{"formula": "Ga3Au4Ba2Sb", "sg": "No. 115", "xc": "DFT (r2SCAN)", "magnitude of CQ(Sb) [MHz]": 177, "position of the highest-frequency peak in the antimony NQR spectrum [MHz]": 53.1}
{"formula": "Sn6V6Lu", "sg": "No. 191", "xc": "DFT (r2SCAN)", "magnitude of CQ(V) [MHz]": 7.72, "position of the highest-frequency peak in the vanadium NQR spectrum [MHz]": 1.50}
{"formula": "GaCuAg2Se4", "sg": "No. 82", "xc": "DFT (r2SCAN)", "magnitude of CQ(Ga) [MHz]": 1.15, "position of the highest-frequency peak in the gallium NQR spectrum [MHz]": 0.576, "Se-site Vzz [×10²¹ V/m²]": 10.1, "EFG asymmetry parameter η at the Se site": 0.14}
{"formula": "C17H13ClN2O", "sg": "P-1", "xc": "r²SCAN+rVV10", "magnitude of CQ(Cl) [MHz]": 68.9, "position of the highest-frequency peak in the chlorine NQR spectrum [MHz]": 34.5}
{"formula": "GaRu2La2", "sg": "No. 64", "xc": "DFT (r2SCAN)", "magnitude of CQ(Ru) [MHz]": 169, "position of the highest-frequency peak in the ruthenium NQR spectrum [MHz]": 49.1, "Ga-site Vzz [×10²¹ V/m²]": -12.3, "EFG asymmetry parameter η at the Ga site": 0.99, "magnitude of CQ(Ga) [MHz]": 50.8, "position of the highest-frequency peak in the gallium NQR spectrum [MHz]": 29.3}
{"formula": "BiBa6S2I3", "sg": "No. 12", "xc": "r²SCAN+rVV10", "magnitude of CQ(S) [MHz]": 1.54, "position of the highest-frequency peak in the sulfur NQR spectrum [MHz]": 0.773}
{"formula": "TiRbTe2", "sg": "No. 15", "xc": "r²SCAN+rVV10", "magnitude of CQ(Ti) [MHz]": 21.5, "position of the highest-frequency peak in the titanium NQR spectrum [MHz]": 4.57, "Te-site Vzz [×10²¹ V/m²]": 5.73, "EFG asymmetry parameter η at the Te site": 0.59}
{"formula": "AlZn4Mg3Sr2", "sg": "No. 115", "xc": "DFT (r2SCAN)", "magnitude of CQ(Al) [MHz]": 1.74, "position of the highest-frequency peak in the aluminum NQR spectrum [MHz]": 0.523}
{"formula": "CdLi3Na3Cl8", "sg": "No. 166", "xc": "DFT (r2SCAN)", "magnitude of CQ(Li) [MHz]": 0.012, "position of the highest-frequency peak in the lithium NQR spectrum [MHz]": 0.006, "Cd-site Vzz [×10²¹ V/m²]": 1.26, "EFG asymmetry parameter η at the Cd site": 0.00}
{"formula": "MgCr2Pd8", "sg": "C2/m", "xc": "DFT (r2SCAN)", "magnitude of CQ(Cr) [MHz]": 4.71, "position of the highest-frequency peak in the chromium NQR spectrum [MHz]": 2.49}
{"formula": "ordered TiNiRhGa0.5Al0.5", "sg": "No. 115", "xc": "DFT (r2SCAN)", "magnitude of CQ(Al) [MHz]": 0.943, "position of the highest-frequency peak in the aluminum NQR spectrum [MHz]": 0.283}
{"formula": "MnCoLiO4", "sg": "No. 74", "xc": "r²SCAN+U", "magnitude of CQ(Co) [MHz]": 19.6, "position of the highest-frequency peak in the cobalt NQR spectrum [MHz]": 4.19, "Mn-site Vzz [×10²¹ V/m²]": -3.18, "EFG asymmetry parameter η at the Mn site": 0.45, "magnitude of CQ(Mn) [MHz]": 25.4, "position of the highest-frequency peak in the manganese NQR spectrum [MHz]": 7.34}
{"formula": "CsK2PuBr6", "sg": "P21/c", "xc": "r²SCAN+U", "magnitude of CQ(K) [MHz]": 1.81, "position of the highest-frequency peak in the potassium NQR spectrum [MHz]": 1.01}
{"formula": "Mg14CuCaO16", "sg": "No. 47", "xc": "r²SCAN+U", "magnitude of CQ(Cu) [MHz]": 134, "position of the highest-frequency peak in the copper NQR spectrum [MHz]": 68.9}
{"formula": "GaTi5Sb3", "sg": "No. 193", "xc": "DFT (r2SCAN)", "magnitude of CQ(Sb) [MHz]": 105, "position of the highest-frequency peak in the antimony NQR spectrum [MHz]": 29.6}
{"formula": "MgZn3Ga", "sg": "P21/m", "xc": "DFT (r2SCAN)", "magnitude of CQ(Ga) [MHz]": 25.9, "position of the highest-frequency peak in the gallium NQR spectrum [MHz]": 13.6}
{"formula": "Y2FeAlO6", "sg": "P21/c", "xc": "r²SCAN+U", "magnitude of CQ(Al) [MHz]": 1.94, "position of the highest-frequency peak in the aluminum NQR spectrum [MHz]": 0.569}
{"formula": "NbTiTe4", "sg": "No. 12", "xc": "r²SCAN+rVV10", "magnitude of CQ(Nb) [MHz]": 54.9, "position of the highest-frequency peak in the niobium NQR spectrum [MHz]": 9.13}
{"formula": "MnLi4H6", "sg": "No. 229", "xc": "DFT (r2SCAN)", "magnitude of CQ(Mn) [MHz]": 73.0, "position of the highest-frequency peak in the manganese NQR spectrum [MHz]": 21.7, "H-site Vzz [×10²¹ V/m²]": 0.69, "EFG asymmetry parameter η at the H site": 0.15, "magnitude of CQ(H) [MHz]": 0.047, "position of the highest-frequency peak in the hydrogen NQR spectrum [MHz]": 0.037}
{"formula": "Sn4Ru4Ca3", "sg": "No. 217", "xc": "DFT (r2SCAN)", "magnitude of CQ(Ru) [MHz]": 42.4, "position of the highest-frequency peak in the ruthenium NQR spectrum [MHz]": 12.7, "Sn-site Vzz [×10²¹ V/m²]": -20.1, "EFG asymmetry parameter η at the Sn site": 0.00}
{"formula": "FeCoCs2S4", "sg": "No. 70", "xc": "r²SCAN+rVV10", "magnitude of CQ(S) [MHz]": 7.85, "position of the highest-frequency peak in the sulfur NQR spectrum [MHz]": 4.00}
{"formula": "Ca2Mg2Zn", "sg": "R-3m", "xc": "DFT (r2SCAN)", "magnitude of CQ(Mg) [MHz]": 1.13, "position of the highest-frequency peak in the magnesium NQR spectrum [MHz]": 0.338, "Zn-site Vzz [×10²¹ V/m²]": -0.37, "EFG asymmetry parameter η at the Zn site": 0.00, "magnitude of CQ(Zn) [MHz]": 1.08, "position of the highest-frequency peak in the zinc NQR spectrum [MHz]": 0.324}
{"formula": "Al3IrZr3Si2", "sg": "No. 189", "xc": "DFT (r2SCAN)", "magnitude of CQ(Al) [MHz]": 7.80, "position of the highest-frequency peak in the aluminum NQR spectrum [MHz]": 2.21, "Si-site Vzz [×10²¹ V/m²]": -2.49, "EFG asymmetry parameter η at the Si site": 0.00}
{"formula": "NiMn3Nb2", "sg": "No. 166", "xc": "DFT (r2SCAN)", "magnitude of CQ(Mn) [MHz]": 8.76, "position of the highest-frequency peak in the manganese NQR spectrum [MHz]": 2.58, "Ni-site Vzz [×10²¹ V/m²]": 1.81, "EFG asymmetry parameter η at the Ni site": 0.69, "magnitude of CQ(Ni) [MHz]": 7.10, "position of the highest-frequency peak in the nickel NQR spectrum [MHz]": 3.82}
{"formula": "Pt3LaGe", "sg": "No. 99", "xc": "DFT (r2SCAN)", "magnitude of CQ(Ge) [MHz]": 19.9, "position of the highest-frequency peak in the germanium NQR spectrum [MHz]": 3.32}
{"formula": "ZnCo2Sc2", "sg": "No. 15", "xc": "DFT (r2SCAN)", "magnitude of CQ(Co) [MHz]": 19.1, "position of the highest-frequency peak in the cobalt NQR spectrum [MHz]": 4.02, "Zn-site Vzz [×10²¹ V/m²]": -6.86, "EFG asymmetry parameter η at the Zn site": 0.43, "magnitude of CQ(Zn) [MHz]": 20.2, "position of the highest-frequency peak in the zinc NQR spectrum [MHz]": 5.87}
{"formula": "Ag4CaSb2", "sg": "No. 166", "xc": "DFT (r2SCAN)", "magnitude of CQ(Sb) [MHz]": 46.6, "position of the highest-frequency peak in the antimony NQR spectrum [MHz]": 14.0}
{"formula": "Ir2RuCoO8", "sg": "No. 65", "xc": "r²SCAN+U", "magnitude of CQ(Ru) [MHz]": 124, "position of the highest-frequency peak in the ruthenium NQR spectrum [MHz]": 36.1}
{"formula": "Na2ZnMn2O6", "sg": "C2/m", "xc": "r²SCAN+U", "magnitude of CQ(Zn) [MHz]": 11.6, "position of the highest-frequency peak in the zinc NQR spectrum [MHz]": 3.26, "Mn-site Vzz [×10²¹ V/m²]": 1.20, "EFG asymmetry parameter η at the Mn site": 0.48, "magnitude of CQ(Mn) [MHz]": 9.55, "position of the highest-frequency peak in the manganese NQR spectrum [MHz]": 2.75}
{"formula": "Na2CrCl4", "sg": "P21/c", "xc": "r²SCAN+U", "magnitude of CQ(Cr) [MHz]": 19.5, "position of the highest-frequency peak in the chromium NQR spectrum [MHz]": 9.75}
{"formula": "RbTlS2H2", "sg": "No. 87", "xc": "DFT (r2SCAN)", "magnitude of CQ(S) [MHz]": 27.3, "position of the highest-frequency peak in the sulfur NQR spectrum [MHz]": 13.7}
{"formula": "CuLuCsSe3", "sg": "No. 11", "xc": "r²SCAN+rVV10", "magnitude of CQ(Lu) [MHz]": 373, "position of the highest-frequency peak in the lutetium NQR spectrum [MHz]": 79.9, "Cu-site Vzz [×10²¹ V/m²]": -5.22, "EFG asymmetry parameter η at the Cu site": 0.41, "magnitude of CQ(Cu) [MHz]": 27.8, "position of the highest-frequency peak in the copper NQR spectrum [MHz]": 14.3}